Formula & Space group & System & Functional & Remark & Result \\
\hline
amorphous indium-zinc oxide (5:1 In:Zn) & - & In atom (neighbours O at 2.10, 2.15, 2.16, 2.16 and 2.19 Å; nearest metal In at 2.93 Å; 2.15 Å from the defect) at an O vacancy (charge +1; the missing O was bonded to 4 In; nearest metals In at 1.9 Å, In at 2.1 Å, In at 2.4 Å, In at 2.9 Å and In at 3.7 Å) & DFT (r2SCAN) & a learned potential made the glass; it may ionize in a larger cell; this form is never the stable one in HSE06 & atomic s spin population ρ$_s$ in the PAW sphere 0.016 electrons; α minus β p-electron population in the atom's PAW sphere 0.017 electrons; spin-up minus spin-down d occupation in the atom's PAW sphere 0.009 electrons \\
cubic Al$_2$La & Fd$\bar{3}$m & 0.2 atomic percent excess aluminum & PBEsol + transition-state theory with r2SCAN vibrations & the same calculation in r2SCAN missed its lab check on diffusion in compounds; a lower path may exist & Arrhenius activation energy of the Al net-transport diffusion coefficient (not the tracer one) at 300 °C 1.73 eV; base-10 logarithm of the net-transport diffusion coefficient of aluminum, as distinct from its tracer value, in cm²/s at 100 °C -30.5; base-10 logarithm of the net-transport diffusion coefficient of aluminum, as distinct from its tracer value, in cm²/s at 300 °C -22.3; base-10 logarithm of the net-transport diffusion coefficient of aluminum, as distinct from its tracer value, in cm²/s at 400 °C -20.0 \\
Sn-substituted beta-Ga$_2$O$_3$ (C2/m, Ga-site fraction 2.5%, dopant concentration 9.5×10²⁰ cm⁻³) & - & uncharged dopants in a regular array, each next to 6 oxygen atoms, r2SCAN lattice as before doping, SOC ignored & DFT (r2SCAN) & not checked against measurements & carrier group velocity at the Fermi surface divided by that of the pristine host band, corrected for the array's zone folding 1; Bloch character of the unfolded band at the Fermi energy 97 %; Sn band character at E$_F$ 4.2 %; replaced-atom character of the undoped band at the Fermi surface 1.3 % \\
the reaction CH2CH2OH* + O* → CHCH2OH* + OH* on Ru(0001) & - & - & harmonic transition-state theory on r2SCAN+rVV10//rev-vdW-DF2 & the same calculation in rev-vdW-DF2 missed its lab check on barriers & lg(k$_f$/s⁻¹) at 200 °C, site-normalised, unit coverages -1.6; lg(k$_f$/s⁻¹) at 300 °C, site-normalised, unit coverages 1.0; lg(k$_f$/s⁻¹) at 400 °C, site-normalised, unit coverages 2.9; log10(k$_{rev}$/s⁻¹) at 300 °C, per site at unit coverages 4.5 \\
amorphous In-Ga-Zn oxide (In:Ga:Zn = 1:2:1) & - & O atom (bonded to 2 In and 2 Ga; 2.61 Å from the defect) at an O vacancy holding one H (charge +1; as H on metal; the missing O was bonded to 3 In and 1 Ga; nearest metals In at 1.9 Å, In at 2.5 Å, In at 2.6 Å, Ga at 2.7 Å and Zn at 3.0 Å) & HSE06 on r2SCAN geometries & such values missed their lab check; a learned potential made the glass; includes a lasting rearrangement of the glass & nuclear quadrupole coupling constant C_Q of ¹⁷O -1.24 MHz \\
amorphous InGaZnO$_4$ (a-InGaZnO$_4$) & - & O atom (bonded to 3 In and 1 Ga; 2.67 Å from the defect) at an O vacancy (charge +2; the missing O was bonded to 3 In and 1 Ga; nearest metals Ga at 2.1 Å, In at 2.3 Å, In at 2.4 Å, In at 2.5 Å and Zn at 3.1 Å) & DFT (r2SCAN) & not checked against measurements; a learned potential made the glass; includes a lasting rearrangement of the glass; without the cell's charged background, about 0.2 eV higher per unit of positive charge; with the core hole its sign may differ & initial-state O 1s core-level binding energy shift relative to the O average in the defect-free film 0.83 eV; initial-state oxygen 1s core-electron binding energy minus that of the same atom without the defect 0.46 eV \\
HCl adsorbed on diamond(111), with one H on each top C atom & - & coverage 1.14 per nm², intact & HSE06-D3//r2SCAN+rVV10 & not checked against measurements & ΔE$_{ads}$ (negative means binding) -0.16 eV \\
gas-phase ion-pair formation e⁻ + Co(CO)(NO)(OH2) → Co(NO)(OH2)⁻ (as loosely held pieces) + CO⁺ + e⁻ & - & - & PBE0-D3(BJ)//ωB97X-D3(BJ) & not checked against measurements & reaction threshold energy from thermochemistry at 0 K 14.87 eV \\
a-In–Ga–Zn–O with cation ratio In:Ga:Zn = 1:1:2 & - & In atom (bonded to 6 O; 3.15 Å from the defect) at an O vacancy holding one H (charge -1; as H on metal; the missing O was bonded to 1 In, 1 Ga and 2 Zn; nearest metals In at 1.7 Å, In at 2.1 Å, Zn at 2.2 Å, Ga at 2.7 Å and Zn at 3.2 Å) & DFT (r2SCAN) & not checked against measurements; a learned potential made the glass; metals trap two of the electrons, and in HSE06 such forms are almost never as stable as charge +1; includes a lasting rearrangement of the glass; without the cell's charged background, about 0.2 eV higher per unit of positive charge; with the core hole its sign may differ & initial-state In 1s core-level binding energy shift relative to the In average in the defect-free film 0.24 eV; initial-state indium 1s core-electron binding energy minus that of the same atom without the defect 0.41 eV \\
gas-phase dissociative electron attachment e⁻ + SiH3(SiMe3) → SiH3⁻ + SiMe3 & - & - & CCSD(T)//ωB97X-D3(BJ) & not checked against measurements & reaction threshold energy from thermochemistry at 0 K 1.97 eV \\
wurtzite CdS & P63mc & Si on S's site & r2SCAN+rVV10 & the spin is unsure & unpaired-spin count for q = +4 0.0; unpaired-spin count for q = +2 0.0; unpaired-spin count for q = +1 1; unpaired-spin count for q = -1 1; on-site magnetic moment of Si in the +1 charge state, integrated over the PAW sphere 0.18 μB; on-site magnetic moment of Si in the -1 charge state, integrated over the PAW sphere 0.19 μB \\
the reaction C2H2* → 2 CH* on Rh(111) precovered with 4.0 N per nm² & - & 1.01 nm² cell & harmonic transition-state theory on RPBE//rev-vdW-DF2 & the saddle has no imaginary mode on a rigid slab; any barrier to entering the layer is left out; DFT didn't follow the whole path & log10 of the unblocked reaction probability per gas-surface encounter at 300 °C (no blocking by the layer) 0.0 \\
Si substituting for Al at the coincidence interface of Al-terminated θ-CuAl2(001) with two sheets of graphene & - & most stable site, one solute atom per 1.08 nm², matched at 3:20 surface cells, rotated by 15°, graphene strained by 3.5% and -0.4% & r2SCAN+rVV10 & an idealized interface, with no sites tried inside the graphene & r$_{min}$(Si–Cu) measured from the solute 2.39 Å; r$_{min}$(Si–Al) measured from the solute 2.48 Å; Q$_{Bader}$(Si solute) -1.14 e; Voronoi volume V$_V$ of solute Si 19.6 Å³ \\
amorphous In-Ga-Zn oxide (In:Ga:Zn = 4:2:3) & - & 17 O atoms (those within 4 Å of the defect) at an O vacancy holding two H (charge 0; as two H on metals; the missing O was bonded to 3 In; nearest metals In at 1.9 Å, In at 2.2 Å, In at 2.3 Å, Zn at 2.9 Å and Zn at 3.2 Å) & DFT (r2SCAN) & not checked against measurements; a learned potential made the glass & initial-state contribution to the mean oxygen 1s binding-energy shift from the same atoms in the absence of the defect -0.05 eV \\
electron-impact dissociative attachment of GeH$_2$(CO) gas forming GeH(CO) and H⁻ & - & - & r2SCAN-D4//ωB97X-D3(BJ) & not checked against measurements & reaction threshold energy from thermochemistry at 0 K 1.92 eV \\
gas-phase ion-pair formation e⁻ + WO2(OEt)2 → WO(OEt)2⁺ + O⁻ + e⁻ & - & - & PBE0-D3(BJ)//ωB97X-D3(BJ) & not checked against measurements & reaction threshold energy from thermochemistry at 0 K 12.51 eV \\
hydroxylated wurtzite ZnO(10$\bar{1}$0) with 3.0 terminal OH, 3.0 bridging OH and 3.0 H$_2$O per nm², with N$_2$H$_4$ adsorbed & - & undissociated, 0.75 molecules/nm² & RPBE-D3//r2SCAN+rVV10 & not checked against measurements & ΔE$_{ads}$ (negative means binding) -0.71 eV \\
BaIrIn2 & Cmcm & r2SCAN structure, axes a < c < b & LAK & - & ρ₀λ product along a (constant mean free path approximation) 16.8 ×10⁻¹⁶ Ω m²; ρλ along the b axis at constant λ 38.6 ×10⁻¹⁶ Ω m²; c-axis ρ₀λ figure of merit in the constant-mean-free-path approximation 18.6 ×10⁻¹⁶ Ω m²; ratio λ/⟨σ⟩ of mean free path to direction-averaged conductivity (constant λ) 21.5 ×10⁻¹⁶ Ω m² \\
substrate-free Hf$_{0.5}$Zr$_{0.5}$O$_2$ film 8 cation layers thick, cut parallel to the (011) plane of the monoclinic P21/c crystal & - & Hf and Zr ordered on alternate planes, bare 2×1 slab & r2SCAN+rVV10 & not checked against measurements; the k-mesh can miss a band edge & mean electron affinity χ of the two faces, referenced to the bulk conduction band minimum 2.05 eV \\
OH-terminated amorphous SiO$_2$ (4.1 OH nm⁻²) & - & reaction W(CO)6 → W(CO)5* + CO, 1.45 nm² of surface per supercell & HSE06-D3(BJ)//r2SCAN+rVV10 & r2SCAN+rVV10 missed its lab check on barriers; one patch of a glass that a learned potential made; the slab has a lower form & barrier height measured from the adsorbed state 1.36 eV; energy of the transition state with respect to the separated reactants 0.44 eV \\
gaseous Te2 & - & name: ditellurium & ωB97M-V//ωB97X-D3(BJ) & not checked against measurements & adiabatic ionization energy 8.20 eV; electron affinity (vertical) 2.08 eV; vertical electron detachment energy of the anion 2.25 eV \\
Pd_Si in TiSi$_2$(111) (C54 phase, Si termination, depth 3.1 Å) & - & shortest axis a, longest axis c & r2SCAN+rVV10 on rescaled rev-vdW-DF2 geometries & the same calculation in rev-vdW-DF2 missed its lab check on pure metals; the clean surface is partly reconstructed & Pd-for-Si substitution energy vs. solid palladium and silicon 0.42 eV; segregation energy E$_{seg}$ with respect to the same type of site at a depth of 4.4 Å (negative if this site is favoured) -0.32 eV \\
clean Si(001)-(2×1) terraces separated by rebonded SB steps & - & reaction Si2H6(g) → Si2H5* + H* (dissociative adsorption) at the two atoms of the upper terrace's last dimer (bare Si and bare Si), slab model with a 4.73 nm² lateral cell & r2SCAN+rVV10 & not checked against measurements; the steps were kept buckled, though a level form with spins is lower in some methods & adsorption energy before reaction, E(adsorbed) − E(separated) -0.63 eV; reaction energy with the separated reactants as the zero of energy, to the product -2.34 eV \\
substitutional Si at a site 2.2 Å below the Ir(111) surface & - & - & r2SCAN+rVV10 on rescaled rev-vdW-DF2 geometries & the same calculation in rev-vdW-DF2 missed its lab check on pure metals & Si-for-Ir substitution energy vs. solid silicon and iridium -0.81 eV; segregation energy E$_{seg}$ with respect to the same type of site at a depth of 4.4 Å (negative if this site is favoured) -0.51 eV \\